DFT results

Task: estimate the PBE+D3(BJ) result for rhombohedral TaSTe (R3m).
Answer: unit-cell parameter a 3.469 Å, unit-cell edge length c 19.20 Å, ρ 8.483 g/cc, average nearest-neighbor distance 2.576 Å and avg. interlayer spacing 6.398 Å

Task: estimate the vdW-DF-cx result for neutral Si on the Ge site (site 2 of 4) in monoclinic SnSi4CGe4 (Cm) (30-atom simulation cell, with respect to the elemental phases) (remark: doubtful: it includes the strain energy of another functional's geometry).
Answer: formation enthalpy 0.02 eV

Task: estimate the EAM (force field) result for B2 AlCo (Pm-3m).
Answer: volume per atom 13.1 Å³ per atom

Q: What does DFT (PBE) give for monoclinic Mg2Zn6S6SeTe (Cm)?
A: The E_form is -0.84 eV atom⁻¹.

Task: estimate the DFT (PBE) result for the (11-20) surface of rhombohedral TaSiC2 (R3m) (film thickness 8.0 Å).
Answer: surface formation energy 1.82 J m-2

Task: estimate the DFT-LDA result for tetragonal CsHF2 (I4/mcm).
Answer: εs 6.0

In experiments on bulk Mg3P2 (Ia-3), the band gap is 1.6 eV (approximate value).
Q: What does HSE06@PBE give for the (111) surface of cubic Mg3P2 (Pn-3m) (film thickness 10.4 Å)?
A: The calculated smallest valence-to-conduction band gap at the same k-point is 2.075 eV.

Q: What does DFT (PBE) give for the (10-10) surface of trigonal Co2NiSi6 (P-3m1) (film thickness 9.8 Å) (remark: doubtful: it includes the strain energy of another functional's geometry)?
A: The surface formation energy is 1.81 J m-2.